[r2SCAN+rVV10 on rev-vdW-DF2 geometries] β-Si3N4(0001) with 6.0 OH and 6.0 NH per nm², ordered monolayer of the silanetriol C6H3F5O3Si (O-H* + R-Si(OH)3 → O-Si(OH)2R* + H2O, R = pentafluorophenyl) (remark: this kind of calculation missed its lab check; the silanes aren't cross-linked): energetically most favourable coverage on a per-molecule basis, of 2 and 4 = 2.00 molecules/nm²
[optB88-vdW on rev-vdW-DF2 geometries] clean Rh(111), ordered monolayer of the phosphonic acid C18H39O3P (R-PO(OH)2 → RPO3* + H2, R = octadecyl) (remark: this kind of calculation missed its lab check): coverage Γ of lowest E per molecule (tested at 3.22, 4.02 and 4.6) = 4.02 molecules/nm²
[rev-vdW-DF2] bare rutile SnO2(110), ordered monolayer of the sulfonic acid C10H5F17O3S (R-SO3H → RSO3* + H*, R = 1H,1H,2H,2H-perfluorodecyl, H* on a surface anion) (remark: this kind of calculation missed its lab check; sensitive to the slab's thickness): coverage Γ of lowest E per molecule (tested at 1.86, 2.33 and 3.11) = 2.33 molecules/nm²
[rev-vdW-DF2] bare (001) facet of the β polymorph of Mo2N, ordered monolayer of the amine C4H11N (R-NH2 → RNH2*, R = butyl) (remark: this kind of calculation missed its lab check; r2SCAN+rVV10's magnetism here may be an artefact): energetically most favourable coverage on a per-molecule basis, of 3.69 and 5.54 = 3.69 molecules/nm²
[r2SCAN+rVV10 on rev-vdW-DF2 geometries] clean Ti(0001), ordered monolayer of the phosphonic acid C18H39O3P (R-PO(OH)2 → RPO3H* + ½ H2, R = octadecyl) (remark: this kind of calculation missed its lab check; r2SCAN+rVV10's magnetism here may be an artefact; at one density or more, without spin, though the layer may be magnetic; at one density or more, a packing that reacted further is lower, so the layer may not last; at one density or more, a packing with broken molecules is lower, so the layer may not last): coverage Γ of lowest E per molecule (tested at 3.37, 3.85 and 4.49) = 4.49 molecules/nm²
[r2SCAN+rVV10 on rev-vdW-DF2 geometries] clean RuO2(110), ordered monolayer of the phosphonic acid C4H11O3P (R-PO(OH)2 → RPO3H* + H*, R = butyl, H* on a surface anion) (remark: this kind of calculation missed its lab check; r2SCAN+rVV10's magnetism here may be an artefact; at one density or more, not every molecule is bonded to the surface; at one density or more, a proton has passed between the heads, so the equation gives their average form; at one density or more, without spin, though the layer may be magnetic): coverage Γ of lowest E per molecule (tested at 2.55, 3.4 and 5.1) = 2.55 molecules/nm²
[optB88-vdW on rev-vdW-DF2 geometries] clean Cu(110), ordered monolayer of the phosphonic acid C18H39O3P (R-PO(OH)2 → RPO3H* + ½ H2, R = octadecyl) (remark: this kind of calculation missed its lab check): coverage Γ of lowest E per molecule (tested at 3.19, 3.72 and 4.46) = 4.46 molecules/nm²
[BEEF-vdW on rev-vdW-DF2 geometries] (001) face of bare monoclinic ZrO2, ordered monolayer of the phosphonic acid C8H19O3P (R-PO(OH)2 → RPO3H* + H*, R = octyl, H* on a surface anion) (remark: this kind of calculation missed its lab check; at one density or more, protons moved, so the layer isn't quite the equation's product; at one density or more, includes a rearrangement of the surface): energetically most favourable coverage on a per-molecule basis, of 2.48 and 3.73 = 2.48 molecules/nm²
[r2SCAN+rVV10 on rev-vdW-DF2 geometries] clean NiAl(110), ordered monolayer of the carboxylic acid C19H38O2 (R-COOH → RCOO* + ½ H2, R = octadecyl) (remark: this kind of calculation missed its lab check): energetically most favourable coverage on a per-molecule basis, of 3.46 and 4.33 = 4.33 molecules/nm²
[optB88-vdW on rev-vdW-DF2 geometries] clean α-Al2O3(1-102) surface, ordered monolayer of the sulfonic acid C12H26O3S (R-SO3H → RSO3* + H*, R = dodecyl, H* on a surface anion) (remark: this kind of calculation missed its lab check): energetically most favourable coverage on a per-molecule basis, of 2.74 and 4.11 = 4.11 molecules/nm²
[r2SCAN+rVV10 on rev-vdW-DF2 geometries] clean TiN(100), ordered monolayer of the carboxylic acid C7HF5O2 (R-COOH → RCOO* + ½ H2, R = pentafluorophenyl) (remark: this kind of calculation missed its lab check): coverage Γ of lowest E per molecule (tested at 2.8, 3.2 and 3.74) = 3.74 molecules/nm²
[optB88-vdW on rev-vdW-DF2 geometries] clean Ag(111), ordered monolayer of the phosphonic acid C11H25O4P (R-PO(OH)2 → RPO3H* + ½ H2, R = 11-hydroxyundecyl) (remark: this kind of calculation missed its lab check): coverage Γ of lowest E per molecule (tested at 3.47, 3.97 and 4.63) = 3.97 molecules/nm²